Simulation summary

Within r²SCAN+rVV10, the reaction SiH4(g) → SiH3* + H* (dissociative adsorption) at neighbouring atoms of two dimers in one row (bare Ge and bare Ge) on clean (001) surface of germanium with 2×1 periodicity (in-plane supercell area 2.56 nm²) is found to have a d(Si–Ge) at the TS (bond formed) of 2.79 Å, a d(H–Ge) at the TS (bond formed) of 1.82 Å, a transition-state interatomic distance of the Si–H bond broken in the reaction of 1.71 Å and a lower bound on ν_imag at the transition state of 332 cm-1.
The reaction SiH3Cl(g) → SiH2Cl* + H* (dissociative adsorption; SiH2Cl goes to the Ge atom and H to the Si atom) at the two atoms of one dimer (bare Si and bare Ge) on otherwise hydrogen-terminated Si(001) 2x1 surface (in-plane supercell area 2.36 nm²) was studied in r²SCAN+rVV10, where its d(Si–Ge) at the TS (bond formed) equals 2.65 Å, its d(H–Si) at the TS (bond formed) equals 1.58 Å, its transition-state interatomic distance of the Si–H bond broken in the reaction equals 1.76 Å and its lower bound on ν_imag at the transition state equals 104 cm-1.